At the GGA-PBEsol level, In3Al2N2Sb3 (R3m) shows a formation energy of 0.12 eV/atom.
At the MS1 level, Sn4Si2TeSe (P-6m2) shows a formation energy of 0.13 eV/atom.
At the r2SCAN meta-GGA level, Na4ZnBi2 (R-3m) shows a formation energy of -0.38 eV/atom.
According to vdW-DF-cx, Zr2AuAl3 (R-3m) has a formation energy of -0.63 eV/atom.
According to GGA-PBEsol, NiCu15 (P-6m2) has a formation energy of 0.02 eV/atom.
At the PBEsol+D3(BJ) level, C2H12In2N2 (P2_1/c) (remark: doubtful: it includes the strain energy of another functional's geometry) shows a formation energy of -0.08 eV/atom.
At the GAM level, MnCo3 (R-3m) shows a formation energy of 0.06 eV/atom.
According to r2SCAN meta-GGA, Sr5Bi2OSe (P4/mmm) has a formation energy of -1.82 eV/atom.
According to GGA-PBEsol, Cd5NiO6 (P31m) has a formation energy of -0.90 eV/atom.
At the MACE-MPA-0 (machine-learned potential) level, AuZnAs (P-43m) shows a formation energy of 0.00 eV/atom.
Experiment gives ZnAs2 (P21/c) a formation enthalpy of -10 kcal/mol (298 K). According to DFT-LDA, ZnAs2 (I4122) has a formation energy of -0.05 eV/atom.
At the r2SCAN meta-GGA level, CoPd2Ni4 (R3m) (remark: doubtful: it includes the strain energy of another functional's geometry) shows a formation energy of 0.08 eV/atom.
According to HSE06 hybrid DFT, ZrMnPd6 (P4/mmm) has a formation energy of -0.80 eV/atom.
At the r2SCAN meta-GGA level, Ga4AlAsBi4 (Imm2) shows a formation energy of -0.06 eV/atom.
According to DFT-LDA, Ge4SSe2Te (R3m) (remark: doubtful: it relaxed to a cell whose proportions differ from the given one's by over 8%) has a formation energy of -0.22 eV/atom.
At the GGA-PBEsol level, Y2CuO4 (I4/mmm) shows a formation energy of -2.77 eV/atom.